formula; space group; functional; remark; maximum zone-center phonon frequency (no LO-TO splitting) [1/cm]
NaBZrO4; I-4; HSE; without LO-TO splitting; 948